First-principles data

When AuInSn$_{2}$ in P$\bar{6}$m2 is calculated with PET-MAD-S 1.6 (machine-learned potential), the bulk modulus is 60 GPa.

When TiMoAlC in P-3m1 is calculated with DFT (PBEsol), the bulk modulus is 173 GPa.

When Ba4F4BrClI2 in I4mm is calculated with DFT (PBEsol), the bulk modulus is 30 GPa.

We ran SevenNet-0 (machine-learned potential) on ScGaAlInO6 in R3 and found that its bulk modulus is 132 GPa.

We ran PET-OMat-S (machine-learned potential) on ordered BeCd$_{0.5}$Zn$_{0.5}$Te$_{1.5}$Se$_{0.5}$ in Cm and found that its bulk modulus is 49 GPa.

When Ti$_{7}$CN$_{6}$ in R$\bar{3}$m is calculated with MACE-MPA-0 (machine-learned potential), the bulk modulus is 256 GPa.

When CuNiZn2S8 in P-1 is calculated with DFT (PBEsol), the bulk modulus is 101 GPa.

We ran MACE-MPA-0 (machine-learned potential) on ordered Ta$_{0.5}$Nb$_{0.5}$Al$_{3}$ in C2/m and found that its bulk modulus is 161 GPa.